DFT results

[r2SCAN+D3(BJ)] gamma-gallium(II) selenide [R3m], substitutional Cr impurity at the Ga site (site 1 of 2), 1/14 substitution: substitutional energy = 1.60 eV
[r²SCAN] W2B (tungsten hemiboride) [I4/mcm], substitutional Ni impurity at the W site, 1/16 substitution: substitutional energy = 0.60 eV